First-principles data

Ag₂SrSiS₄ in I222, point defect P_Si | r2SCAN with HSE06 band edges (remark: further charges may be stable) | (+/-) level relative to the valence band maximum: 0.94 eV | (+/-) level's depth below the conduction band minimum: 0.77 eV
trisilicon tetranitride, helium hopping between interstitial positions, β-phase, q=0 | r²SCAN (remark: this method missed its lab check) | barrier height for migration in the [0 0 1] direction: 0.00 eV
BaSrSi in Pnma, (100) surface, ending in Ba over Sr, from the bulk band edges | HSE06 (remark: The ionisation energy lies outside the usual range, so it may be wrong) | electron affinity (EA): 1.54 eV
Sn₅InMg₄(0 0 1) in P4/mmm, outermost layer Sn, subsurface Mg, Sn, Mg, Sn, Mg, Sn and Mg and, on the other side, outermost layer In, subsurface Sn | r²SCAN | avg. surface energy γs: 0.28 J/m² | average tensile surface stress (τ11 + τ22)/2: 0.6 N/m
Hg0.743Zn0.257Se in F-43m, random alloy | r2SCAN+rVV10 | E_mix: 9.5 meV/atom | alloy interaction parameter: 0.099 eV per shared site | density: 7.51 g/cc | excess volume relative to Vegard's law: -0.5 %
praseodymium metaphosphate(0 0 1) in C222₁, outermost layer a half-occupied layer of O, subsurface O and PO₃, from the bulk band edges | HSE06 (remark: 4f levels left out) | electron affinity (EA): 1.23 eV
disilicon dinitride oxide in Cmc2₁, point defect B_N, defect formation energy minimized over growth conditions | r2SCAN with HSE06 band edges (remark: further charges may be stable) | ΔHf (EF = E_VBM + Eg/2): 3.50 eV
chalcopyrite SnMgAs₂(1 1 0), outermost layer SnMgAs2, subsurface SnMgAs2 | r2SCAN+rVV10 | surface formation energy: 0.77 J/m²
CdSiSb2 in I-42d, Sb vacancy | r2SCAN+rVV10 with HSE06 band edges (remark: further charges may be stable) | (0/-) level relative to the valence band maximum: 0.01 eV | (0/-) level's depth below the conduction band minimum: 0.93 eV | (-/2-) level relative to the valence band maximum: 0.82 eV | (-/2-) level's depth below the conduction band minimum: 0.12 eV
Mo₀.₉₅Zr₀.₀₅S₂ in R3m, random substitutional alloy | r2SCAN+rVV10 | E_mix: 14.3 meV/atom | alloy interaction parameter: 0.901 eV per shared site | density: 4.89 g/cc | excess volume relative to Vegard's law: -0.9 %
Fe0.5Ta0.5B in Cmcm, random alloy | r²SCAN | mean absolute spin magnetic moment within Fe atomic spheres: 2.43 μB
(Ni₀.₇₅Mg₀.₂₅)₂V₂O₇ in P2₁/c, random substitutional alloy | HSE06 | calculated band-gap energy: 3.95 eV
Nb₂S(0 0 1) in P4/nmm, outermost layer S, subsurface Nb | r2SCAN+rVV10 | surface formation energy: 0.35 J/m²
Ba3AlF9 in Pnma, Ti on Al's site | DD-RSH-CAM | (2-/3-) level relative to the valence band maximum: 11.35 eV | (2-/3-) level's depth below the conduction band minimum: 1.39 eV
LiSi₂N₃ in Cmc2₁, point defect O_N, 4a position with (x, y, z) = (0, 0.23, 0.57) | r2SCAN with HSE06 band edges | (+/-) level relative to the valence band maximum: 4.83 eV | (+/-) level's depth below the conduction band minimum: 1.68 eV | (-/2-) level relative to the valence band maximum: 5.78 eV | (-/2-) level's depth below the conduction band minimum: 0.73 eV | (2-/3-) level relative to the valence band maximum: 6.07 eV | (2-/3-) level's depth below the conduction band minimum: 0.44 eV
α-Al2O3 in R-3c, Mg on Al's site next to a vacancy of O | HSE06 | E_bind (energy released on pairing) for Fermi energy at the valence band edge: 0.27 eV | E_bind (energy released on pairing) for Fermi energy at mid-gap: 0.79 eV | E_bind (energy released on pairing) for Fermi energy at the conduction band edge: -0.25 eV | E_bind (energy released on pairing) for neutral defects: 4.15 eV
ordered Mg₀.₁₂₅Cd₀.₈₇₅O in P3m1, point defect Al_Mg | HSE06 | (+/0) level relative to the valence band maximum: 1.44 eV | (+/0) level's depth below the conduction band minimum: 0.02 eV
InAg₂Mg₂(2 0 -1) in C2/c, outermost layer Mg, subsurface Ag₂In | r²SCAN | work function φ: 4.22 eV
WBa₂O₅(1 0 0) in Pnma, outermost layer BaO₂ (out of BaWO₂), subsurface O, W (out of BaWO₂) and BaO, from the bulk band edges | r²SCAN | E_vac − E_VBM: 5.08 eV
AgYSe₂ in P2₁2₁2₁, point defect As_Se, Wyckoff position 4a at (0.23, 0.59, 0.73), chemical potentials most favourable to the defect | r2SCAN with HSE06 band edges | charge-state -1 formation energy (EF at the VB maximum): 2.22 eV
Cu₆Ca₅O₁₂(0 1 0) in P2/c, outermost layer 2 Ca (out of 5 Ca), subsurface 2 O and 2 O, from the bulk band edges | r²SCAN (remark: The ionisation energy lies outside the usual range, so it may be wrong) | electron affinity (EA): 2.23 eV
delafossite CuEuO₂(10-11), outermost layer a half-occupied layer of O, subsurface Eu | r²SCAN | work function φ: 3.71 eV
La2SiO5 in P21/c, Dy on La's site, site 4e at 0.01 0.12 0.23 | HSE06 (remark: further charges may be stable; 4f levels left out) | (2+/0) level relative to the valence band maximum: 0.84 eV | (2+/0) level's depth below the conduction band minimum: 5.40 eV | (0/-) level relative to the valence band maximum: 5.93 eV | (0/-) level's depth below the conduction band minimum: 0.31 eV
Zr₃C₂N in P-3m1 | r²SCAN | V/N: 12.8 Å³/atom
Ta₂TiO₆ in P4₂/mnm | r²SCAN | V/N: 11.6 Å³/atom
CdPt₃(0 1 0) in Cmmm, outermost layer a half-occupied layer of Pt, subsurface PtCd | r²SCAN | surface formation energy: 1.81 J/m²
Co2NbSn in Fm-3m, (100) surface, ending in half a plane of Co over NbSn | r²SCAN | work function φ: 4.28 eV
chalcopyrite zinc silicon diphosphide, point defect Cr_Zn | HSE06 | (+/0) level relative to the valence band maximum: 0.34 eV | (+/0) level's depth below the conduction band minimum: 1.65 eV | (0/-) level relative to the valence band maximum: 1.47 eV | (0/-) level's depth below the conduction band minimum: 0.52 eV
Mg3Se2S in Cc, F on Se's site, site 4a at 0.38 0.25 0.63, in the growth that favours it most | r2SCAN+rVV10 with HSE06 band edges | ΔHf (EF = E_VBM + Eg/2): 0.95 eV
SnCdAg₂Se₂S₂ in Fmm2, point defect Ce_Cd, defect formation energy minimized over growth conditions | r2SCAN+rVV10 with HSE06 band edges (remark: further charges may be stable) | ΔHf (EF = E_VBM + Eg/2): 1.47 eV
ordered CaPt₂Ge₁.₅Si₀.₅(0 0 1) in P-4m2, outermost layer Ca, subsurface Pt | r²SCAN | work function φ: 2.22 eV
VZn₂BiO₆ in P-1, point defect Zn_Bi | r2SCAN with HSE06 band edges | (0/-) level relative to the valence band maximum: 1.24 eV | (0/-) level's depth below the conduction band minimum: 2.81 eV